Computed values

Q: What does TPSS give for Li₂MnF₅ (space group C2/c, #15) (+2% uniaxial strain parallel to [010]) (remark: not the ground state)?
A: The net magnetic moment μ is 0.50 Bohr magnetons per atom.

Task: estimate the PBE+D3(BJ) result for CdI2-type MgI2 (space group P-3m1) (-2% biaxial strain in the (0001) plane).
Answer: strain along the (0001) plane normal 1.111 %

Q: What does r2SCAN meta-GGA give for HfMo₂N₃ (space group C2/m, #12)?
A: The DOS within ~0.4 eV of EF is 0.325 states/eV per atom.

Task: estimate the DFT (PBEsol) result for HfTiO2 (space group R-3m) (at 5 GPa).
Answer: cell volume per atom 10.2 A^3/atom

Task: estimate the PET-OMat-S (machine-learned potential) result for Mn2PdZn (space group P4/mmm) (-1.2% biaxial strain in the (001) plane) (remark: not the ground state).
Answer: cell volume per atom 14.6 A^3/atom

Q: What does TPSS give for HfNbAlC (space group P-3m1, #164) (-1.5% uniaxial strain parallel to [0001])?
A: The DOS within ~0.2 eV of EF is 0.313 states/eV per atom.

Q: What does PET-OMAD-S (machine-learned potential) give for Pt₃Zn₃GaSn (space group Amm2, #38) (remark: without LO-TO splitting)?
A: The top zone-centre optical mode is 217 cm-1.

Q: What does SCAN give for Zn₄S₂SeTe (space group P3m1, #156)?
A: The mh* (harmonic average over directions) is 0.298 m_e.

Task: estimate the PBEsol+D3 result for In₃GaSe₃S (space group P3m1, #156) (at a pressure of 8 GPa).
Answer: cell volume per atom 23.0 A^3/atom

Task: estimate the PET-OMat-S (machine-learned potential) result for VMo3N2 (space group C2/m).
Answer: Hill-averaged shear modulus GH 122.1 GPa, aggregate Young's modulus Y (VRH) 318.8 GPa, νH 0.305, polycrystalline longitudinal sound velocity 7.139 km/s, polycrystalline transverse sound velocity 3.780 km/s and Debye temperature (elastic) 551.3 K

Task: estimate the PET-OMat-S+D3(BJ) (machine-learned potential) result for CuGa₅S₈ (space group P-42m, #111).
Answer: formation energy -0.74 eV per atom

Q: What does r2SCAN meta-GGA give for RhCuAl₄ (space group Cmmm, #65) (at a pressure of 10 GPa)?
A: The cell volume per atom is 15.2 A^3/atom.

Task: estimate the PET-OMat-S (machine-learned potential) result for In₃AlN₂P₂ (space group P3m1, #156).
Answer: formation energy -0.02 eV per atom

Q: What does DFT-LDA give for IrNiGeSi (space group Pmc2₁, #26) (+1.2% uniaxial strain parallel to [001])?
A: The DOS within ~0.2 eV of EF is 0.347 states/eV per atom and the uniaxial stress (tension positive) is 2.288 GPa.

Task: estimate the r2SCAN meta-GGA result for LiSiVO5 (space group P21/m).
Answer: net magnetic moment μ 0.00 Bohr magnetons per atom

Q: What does DFT (PBE) give for BaCdF₂Cl₂ (space group R-3m, #166)?
A: The cell volume per atom is 25.8 A^3/atom.